Computed values

formula  space group  system  experiment  theory  remark  result
NiPd8Be7  Pm-3m  -  -  r2SCAN  -  bulk elastic modulus 189 GPa
TiV2Ge  P42/mmc  double counting: fixed, bands: pbesol, kelvin: 600  -  PBEsol+DMFT at 600 K with a fixed double counting, paramagnetic  -  Eg (DMFT, paramagnetic) 0.0 eV; mass enhancement m*/m from DFT+DMFT 1.41; γ per formula unit (DMFT) 26.0 mJ/(mol K²); DMFT long-time local moment along one axis in the paramagnetic state, maximum over sites 0.52 Bohr magnetons; largest equal-time local moment along one axis in DMFT 1.97 Bohr magnetons
Al₂Fe₅Os  P4̄m2  -  -  r2SCAN with spin-orbit coupling in second variation  -  μ_orb of the most magnetic atom (r2SCAN) 0.057 Bohr magnetons
AsCuInO₅  P4₂/m  -  -  r2SCAN+rVV10  -  total magnetic moment per atom 0.00 μB per atom
Ag₂GaIr  P4mm  -  -  r2SCAN  -  total magnetic moment per atom 0.00 μB per atom
CuGe₂N₃  Cmc2₁  -  -  r2SCAN  -  total magnetic moment per atom 0.00 μB per atom
Lu4FeSbO10  P21/c  -  -  r2SCAN+U  -  modulus of elasticity in shear 70 GPa; modulus of elasticity in tension 181 GPa
GaTiV₅Zn  Cmmm  -  -  r2SCAN  -  highest magnetic moment on any atom 1.31 Bohr magnetons; magnetization 0.00 T; Fermi-level spin polarization magnitude 0.00 %; ferromagnetic stabilization energy relative to the lowest competing magnetic order -54 meV per magnetic atom
O₁₉Pr₈Ru₄  P4̄  -  -  r2SCAN  -  E_form -2.71 eV/atom
BiNb₄W₅  P4/m  -  -  r2SCAN  -  calculated energy gap 0.00 eV
CrRuTe₃  C2/m  -  -  r2SCAN+rVV10  the magnetic order is undecided  total magnetic moment per atom 0.50 μB per atom
BiCuNi₂O₆  Pnnm  -  -  r2SCAN+U+rVV10  -  E_form -1.01 eV/atom
Zr3N4  Cmcm  -  Zr3N4 (cubic (c-Zr3N4), I-43d): bulk modulus = 219 GPa  r2SCAN  -  bulk elastic modulus 234 GPa
AgFeLiNbO₅  C2  element: Fe  -  PBEsol+U+V  -  average U value from linear response theory 6.52 eV; linear-response inter-site V averaged over the ligands 1.43 eV; d character of the VBM (PBEsol+U+V) 55 %
BHf₃  P3̄m1  -  -  r2SCAN  -  calculated energy gap 0.00 eV
Hf₃Si₅  Fdd2  -  -  r2SCAN  -  total magnetic moment per atom 0.00 μB per atom